First-principles data

According to HSE06, Be on Si's site next to interstitial H in 4H-SiC (P63mc) (4H polytype, charge 0, spin 1/2, on the quasi-cubic site of Si, about C1 symmetry, nucleus: C with 4 Si at 1.89 to 1.92 Å, 3.03 Å from the atom with the most spin) has a principal ¹³C hyperfine coupling constant of smallest magnitude of -1.16 MHz, a middle principal component of the carbon-13 HFC tensor (ordered by magnitude) of -1.20 MHz, a largest-magnitude principal value of the ¹³C hyperfine tensor of 24.2 MHz and a core spin-polarisation contribution to the ¹³C Fermi contact term of -9.66 MHz.
According to HSE06, an Au substitutional (Au_C) in diamond (carbon) (charge +1, spin 1, about C3v symmetry, nucleus: C with 4 C at 1.49 to 1.57 Å, 2.6 Å from the atom with the most spin, mean of 6 alike) has a principal ¹³C hyperfine coupling constant of smallest magnitude of -4.22 MHz, a middle principal component of the carbon-13 HFC tensor (ordered by magnitude) of -5.97 MHz, a largest-magnitude principal value of the ¹³C hyperfine tensor of -7.28 MHz and a core spin-polarisation contribution to the ¹³C Fermi contact term of 0.38 MHz.